crystal	symmetry	case	theory	result
tetragonal NbRhIrZn	I-4m2	Mössbauer signal from 193Ir nuclei	r²SCAN	Ir isomer shift δ (vs. Ir metal) 0.64 mm/s
tetragonal MnNi2Ir	I-4m2	Mössbauer signal from 193Ir nuclei	r²SCAN	Ir isomer shift δ (vs. Ir metal) 1.07 mm/s
IrBrCl6	C2/c	193Ir Mössbauer spectrum	r2SCAN+rVV10	Ir isomer shift δ (vs. Ir metal) -0.42 mm/s
ZrIr	Cmcm	193Ir Mössbauer spectrum	r²SCAN	Ir isomer shift δ (vs. Ir metal) 1.65 mm/s
orthorhombic Hf6Fe5Ir	Cmmm	Mössbauer signal from 193Ir nuclei	r²SCAN	Ir isomer shift δ (vs. Ir metal) 2.04 mm/s
tetragonal Hf2Ni2Ir4B	I4/mmm	Mössbauer signal from 193Ir nuclei	r²SCAN	Ir isomer shift δ (vs. Ir metal) 0.45 mm/s
orthorhombic Ca4IrZn3	Pmm2	Mössbauer signal from 193Ir nuclei	r²SCAN	Ir isomer shift δ (vs. Ir metal) 1.69 mm/s
Ti2VIr	Ama2	193Ir Mössbauer spectrum	r²SCAN	Ir isomer shift δ (vs. Ir metal) 2.14 mm/s
monoclinic LaYIrGe2	C2/m	Mössbauer signal from 193Ir nuclei	r²SCAN	Ir isomer shift δ (vs. Ir metal) 0.79 mm/s
tetragonal HfIr2Au	P4/mmm	Mössbauer signal from 193Ir nuclei	r²SCAN	Ir isomer shift δ (vs. Ir metal) -0.15 mm/s
SrIrGe	P63/mmc	193Ir Mössbauer spectrum	r²SCAN	Ir isomer shift δ (vs. Ir metal) 0.98 mm/s
orthorhombic Ti3CrIr2	Cmmm	Mössbauer signal from 193Ir nuclei	r²SCAN	Ir isomer shift δ (vs. Ir metal) 1.54 mm/s
rhombohedral Sr3Ir2O9	R-3c	Mössbauer signal from 193Ir nuclei	r²SCAN	Ir isomer shift δ (vs. Ir metal) 0.91 mm/s
hexagonal Sc8IrGa3	P63mc	Mössbauer signal from 193Ir nuclei	r²SCAN	Ir isomer shift δ (vs. Ir metal) 2.54 mm/s
Ir2ZnIn4	R-3m	193Ir Mössbauer spectrum	r²SCAN	Ir isomer shift δ (vs. Ir metal) 0.39 mm/s
Y3RhIr2In2Sn	Amm2	193Ir Mössbauer spectrum	r²SCAN	Ir isomer shift δ (vs. Ir metal) 1.22 mm/s
tetragonal Cr2NiIr	P4/mmm	Mössbauer signal from 193Ir nuclei	r²SCAN	Ir isomer shift δ (vs. Ir metal) 1.53 mm/s
HfNbIr2	P4/mmm	193Ir Mössbauer spectrum	r²SCAN	Ir isomer shift δ (vs. Ir metal) 1.07 mm/s
monoclinic YTiIrO6	C2/c	Mössbauer signal from 193Ir nuclei	r²SCAN	Ir isomer shift δ (vs. Ir metal) -0.11 mm/s
Ba6IrAg2	P21/c	193Ir Mössbauer spectrum	r²SCAN	Ir isomer shift δ (vs. Ir metal) 3.36 mm/s
orthorhombic ScHfIr	Pnma	Mössbauer signal from 193Ir nuclei	r²SCAN	Ir isomer shift δ (vs. Ir metal) 2.55 mm/s
trigonal CaBiIrO6	P-31c	Mössbauer signal from 193Ir nuclei	r²SCAN	Ir isomer shift δ (vs. Ir metal) 1.02 mm/s
Co2IrPt3	Cmmm	193Ir Mössbauer spectrum	r²SCAN	Ir isomer shift δ (vs. Ir metal) -0.45 mm/s
tetragonal Sr2IrGa7	P-4m2	Mössbauer signal from 193Ir nuclei	r²SCAN	Ir isomer shift δ (vs. Ir metal) -0.19 mm/s
monoclinic RhIrB	P21/m	Mössbauer signal from 193Ir nuclei	r²SCAN	Ir isomer shift δ (vs. Ir metal) -0.09 mm/s
tetragonal SrIrAl4Si2	P4/mmm	Mössbauer signal from 193Ir nuclei	r²SCAN	Ir isomer shift δ (vs. Ir metal) 1.12 mm/s
monoclinic La2IrZn2	C2/m	Mössbauer signal from 193Ir nuclei	r²SCAN	Ir isomer shift δ (vs. Ir metal) 1.70 mm/s
monoclinic SrZnIrO5	C2/c	Mössbauer signal from 193Ir nuclei	r²SCAN	Ir isomer shift δ (vs. Ir metal) 0.73 mm/s
Y2IrPdIn4	Amm2	193Ir Mössbauer spectrum	r²SCAN	Ir isomer shift δ (vs. Ir metal) -0.10 mm/s
tetragonal Zr2Ir2In	P4/mbm	Mössbauer signal from 193Ir nuclei	r²SCAN	Ir isomer shift δ (vs. Ir metal) 1.49 mm/s
cubic MgNiIrZn	F-43m	Mössbauer signal from 193Ir nuclei	r²SCAN	Ir isomer shift δ (vs. Ir metal) -0.27 mm/s; ΔEQ(Ir) 0.00 mm/s
monoclinic Yb2RhIrO6	C2/m	Mössbauer signal from 193Ir nuclei	r²SCAN	Ir isomer shift δ (vs. Ir metal) -1.28 mm/s